Task: estimate the HSE06 result for CrSeBr (C2/m) (spins 120° spiral).
Answer: largest local spin magnetic moment μ_spin 3.156 μB and total energy with respect to the solution started from parallel spins 89.25 meV per Cr atom

Q: What does HISS give for Cd2MnPN4 (Amm2) (in the unit cell of Zn2MnPN4)?
A: The largest local spin magnetic moment μ_spin is 3.385 μB.

Q: What does r2SCAN give for La2Ni2O5 (C2/c) (under 2 GPa pressure)?
A: The largest local spin magnetic moment μ_spin is 1.585 μB.

Q: What does HSE06 give for FeAs3O7 (C2221) (remark: not the ground state)?
A: The largest local spin magnetic moment μ_spin is 1.157 μB.

Task: estimate the HSE06 result for RbCeTe2 (R-3m).
Answer: largest local spin magnetic moment μ_spin 0.991 μB

Q: What does r2SCAN give for Cs2NpCl6 (Fm-3m)?
A: The largest local spin magnetic moment μ_spin is 2.860 μB.

Task: estimate the PBEsol result for Cu4CoSn2S7 (C2) (remark: not the ground state).
Answer: largest local spin magnetic moment μ_spin 1.902 μB

Task: estimate the MS1 result for MnReIr8 (P4/m) (up-up-down spin configuration).
Answer: largest local spin magnetic moment μ_spin 3.168 μB

Task: estimate the HSE06 result for Mg4NiO5 (C2/m) (120-degree spiral spin configuration).
Answer: largest local spin magnetic moment μ_spin 1.700 μB and relative energy E_rel (ferromagnetic start = 0) 4.348 meV per Ni atom

Task: estimate the HSE06 result for Tl2MnF5 (P4/mmm).
Answer: largest local spin magnetic moment μ_spin 3.765 μB

Task: estimate the WC result for BaCrPO6 (P312).
Answer: largest local spin magnetic moment μ_spin 1.022 μB

Task: estimate the PBEsol+U result for Ba2UCrO6 (P4/mmm) (P4/mmm ordering, 33% unlike pairs).
Answer: largest local spin magnetic moment μ_spin 2.581 μB